When a sheet of Sn2TeS2Se (space group #8) (1 monolayer) is calculated with PBE+D3(BJ), the average distance from each atom to its closest neighbor is 2.666 Å, the thickness d from the bottommost to the topmost atom is 3.470 Å, the lattice constant a is 3.769 Å and the b is 6.597 Å.
We ran PBE on the (110) surface of MnPtSb (space group F-43m) (6.6 Å film) and found that its average distance from each atom to its closest neighbor is 2.638 Å, its distance between the top and bottom atomic planes of the slab is 4.772 Å and its shortest interatomic contact is 2.553 Å.
When YSc2N3(010) (space group #12) (slab thickness = 14.8 Å) is calculated with PBE, the average distance from each atom to its closest neighbor is 2.216 Å, the distance between the top and bottom atomic planes of the slab is 13.21 Å and the shortest interatomic contact is 2.093 Å.
We ran PBE on the (001) surface of NbWMo (space group Cmcm) (4.6 Å film) and found that its average distance from each atom to its closest neighbor is 2.638 Å, its distance between the top and bottom atomic planes of the slab is 2.348 Å and its shortest interatomic contact is 2.534 Å.
When the (111) surface of Nb (space group Im-3m) (8.6 Å film) is calculated with PBE, the average distance from each atom to its closest neighbor is 2.695 Å, the distance between the top and bottom atomic planes of the slab is 6.975 Å and the shortest interatomic contact is 2.595 Å.
We ran PBEsol on orthorhombic platinum silicide(100) (space group #62) (slab thickness = 11.2 Å) and found that its average distance from each atom to its closest neighbor is 2.396 Å, its distance between the top and bottom atomic planes of the slab is 10.15 Å and its shortest interatomic contact is 2.345 Å.
When AgPdAl2(110) (space group #225) (slab thickness = 8.9 Å) is calculated with PBE, the average distance from each atom to its closest neighbor is 2.648 Å, the distance between the top and bottom atomic planes of the slab is 7.514 Å and the shortest interatomic contact is 2.535 Å.
We ran PBE on a (001) film of Ru2Al3 (thickness ~7 Å, Cu replacing the outermost Al atoms) and found that its average distance from each atom to its closest neighbor is 2.595 Å, its thickness d from the bottommost to the topmost atom is 5.536 Å and its shortest interatomic distance between a substituted site and the remainder of the film is 2.598 Å.
We ran PBE on Ga3As2Bi(100) (space group #119) (slab thickness = 6.3 Å) and found that its average distance from each atom to its closest neighbor is 2.536 Å, its distance between the top and bottom atomic planes of the slab is 5.105 Å and its shortest interatomic contact is 2.474 Å.
When a (0001) film of zirconium (thickness ~8 Å, Fe replacing the outermost Zr atoms) is calculated with PBE, the average distance from each atom to its closest neighbor is 2.578 Å, the thickness d from the bottommost to the topmost atom is 4.858 Å and the shortest interatomic distance between a substituted site and the remainder of the film is 2.429 Å.
When the (100) surface of PtBi2 (space group I4/mmm) (6.8 Å film) is calculated with PBEsol, the average distance from each atom to its closest neighbor is 2.770 Å, the distance between the top and bottom atomic planes of the slab is 4.681 Å and the shortest interatomic contact is 2.724 Å.
We ran PBE on the (100) surface of Ta2Se (space group P4/nmm) (5.0 Å film) and found that its average distance from each atom to its closest neighbor is 2.603 Å, its distance between the top and bottom atomic planes of the slab is 3.800 Å and its shortest interatomic contact is 2.538 Å.